According to PBE, tetragonal CoCuAl2 (space group P4/mmm, tetragonal) has a heat of formation of -0.40 eV/atom. At the PBE level, rhombohedral ordered Cd0.625Hg0.375S0.5Se0.5 (space group R3m, rhombohedral) shows a heat of formation of -0.45 eV/atom. According to PET-OMAD-S (machine-learned potential), orthorhombic InGaAlAs3 (space group Imm2, orthorhombic) has a heat of formation of -0.30 eV/atom. At the PBEsol level, rhombohedral BiScO3 (space group R3c, rhombohedral) shows a heat of formation of -2.46 eV/atom. According to PET-MAD-S 1.6 (machine-learned potential), trigonal InGa2BN4 (space group P3m1, trigonal) has a heat of formation of -0.30 eV/atom. According to LDA, CoNiCu (space group I4mm) has a heat of formation of 0.06 eV/atom. According to r2SCAN, rhombohedral PtTe (space group R-3m, rhombohedral) (remark: doubtful: it includes the strain energy of another functional's geometry) has a heat of formation of -0.38 eV/atom. According to WC, Ti2N2O (space group Cc) (remark: doubtful: it includes the strain energy of another functional's geometry) has a heat of formation of -1.91 eV/atom. At the PBEsol level, monoclinic Ta3VO10 (space group Pm, monoclinic) shows a heat of formation of -2.71 eV/atom. According to PBE, monoclinic ordered PbGe0.5Si2.5 (space group Cm, monoclinic) has a heat of formation of 0.30 eV/atom. At the PBE level, Hf2VN3 (space group P-3m1) shows a heat of formation of -1.55 eV/atom. According to PBEsol, orthorhombic ordered CaZrSe1.5Te1.5 (space group Amm2, orthorhombic) has a heat of formation of -1.14 eV/atom.